First-principles data

formula  space group  system  functional  remark  result
PTa  I4₁md, #109  freestanding [100]-oriented nanowire, 1.2 nm in diameter,, modeled as a periodic Ta₁₂P₁₂ cell of 24 atoms  PBEsol on rescaled r²SCAN geometries  not checked against measurements  energy ΔE above the bulk crystalline phase (T = 0 K) 0.914 eV/atom; (E − E_bulk)/A at 0 K (A the nominal surface area) 2.83 J m-2
Al₃Ru₂  I4/mmm, #139  interstitial Cl atom, most stable position, Cl coordination: 2 Al + 4 Ru, Cl source: Cl₂(g)  RPBE on rescaled r²SCAN geometries  not checked against measurements  heat of solution without zero-point correction 4.43 eV; solution energy E_sol with r²SCAN ZPE 4.48 eV
a free-standing (101) film of 6 cation layers cut from tetragonal (P42/nmc) Hf0.5Zr0.5O2  -  indexed on a 3.6 × 3.6 × 5.2 Å cell, Hf and Zr in alternate planes, bare, doped with 1 Ge for Hf per 45 Å² cell, dopants in the outermost cation layer  PBEsol on r²SCAN+rVV10 geometries  the same calculation in r2SCAN+rVV10 missed its lab check  segregation energy from the film's middle (negative if favorable) 0.052 eV per Ge
OH-terminated amorphous SiO₂ (4.1 OH nm⁻²)  -  reaction C4H12NOSi* + H* → C4H13NOSi at a full inhibitor layer of bis(dimethylamino)dimethylsilane (bound by SiMe2(NMe2)2 + H* → SiC4H12N* + C2H7N; 2.1 per nm²), 1.45 nm² surface unit cell  r²SCAN+rVV10  one patch of a glass that a learned potential made; the slab has a lower form  H–O separation at the saddle point for the bond that forms 1.03 Å; O–Si separation at the saddle point for the bond that forms 2.05 Å; O–H separation at the saddle point for the bond that breaks 1.53 Å; O–Si separation at the saddle point for the bond that breaks 1.76 Å; lower limit on the imaginary-mode wavenumber at the TS 238 1/cm; zero-point energy correction to the activation energy -0.05 eV
Mo(CH3C(CH2)(CH3)N)((CH3)3CN) adsorbed on Si-terminated tetragonal MoSi2(112)  -  -  rev-vdW-DF2  -  net atoms-in-molecules (AIM) charge of the adsorbate -1.08 e; work function change upon adsorption at one adsorbate per 1.65 nm² -0.59 eV; largest harmonic frequency of the adsorbed species 3036 1/cm
single adatom of Mo on Cu(111) with one quarter of its top-layer sites taken by Au  -  -  RPBE  the same calculation in r2SCAN+rVV10 missed its lab check on metal adatoms; the added element's arrangement is assumed  adatom binding energy relative to the free atom (negative = bound) -2.037 eV
antipolar orthorhombic (Pbca) Hf0.5Zr0.5O2 with Y on 12.5% of the cation sites, Ti on 6.25% of the cation sites and compensating vacancies on 3.12% of the O sites  -  stress-free, one quasi-random Hf13Zr13Y4Ti2O62 cell  r²SCAN+rVV10  -  effective coordination number around Y 6.6; mean bond length at Y sites 2.264 Å; effective coordination number around Hf 6.7; mean bond length at Hf sites 2.131 Å; effective coordination number around Zr 6.5; mean bond length at Zr sites 2.140 Å
MoF₄* on Mo(321)  -  -  rev-vdW-DF2  this method missed its lab check; some starts fell apart, so it may be short-lived  adsorption energy ΔE_ads (exothermic negative) -5.27 eV; energy of formation from Mo(s), HF(g) and H₂(g) -4.90 eV